DFT results

1. slab model of the orthorhombic Pca21 Hf0.5Zr0.5O2 (001) surface (free-standing, 6 cation layers), P along c, Hf and Zr in alternate planes, 1×2 periodicity, 2 OH⁻ on the positive polar surface and 2 H⁺ on the negative polar surface, doping 2 Sc_Hf and 1 V_O per 53 Å², dopant sites in the central layers: r2SCAN+rVV10 (remark: not checked against measurements) average effective coordination number of Sc 5.7, mean distance from Sc to its bonded neighbours 2.132 Å, average atoms-in-molecules (AIM) charge on scandium 2.11 e, Sc–Sc nearest-neighbour separation 3.34 Å, min. V_O–Sc spacing 2.01 Å, mean change in the vectors of bonds distant from the dopant sites 0.14 Å
2. slab model of the orthorhombic Pca21 ZrO2 (001) surface (free-standing, 6 cation layers), bulk polarization along c, 1×2 supercell (53 Å²) containing 2 Sc in place of Zr in the central layers and 1 O vacancy, with 2 OH⁻ bound to the positive termination and as many H⁺ to the negative: r2SCAN+rVV10 (remark: not checked against measurements; the doped film is only metastable; includes a lasting rearrangement of the host) average effective coordination number of Sc 5.8, mean distance from Sc to its bonded neighbours 2.136 Å, average atoms-in-molecules (AIM) charge on scandium 2.11 e, Sc–Sc nearest-neighbour separation 3.33 Å, min. V_O–Sc spacing 2.05 Å, mean change in the vectors of bonds distant from the dopant sites 0.14 Å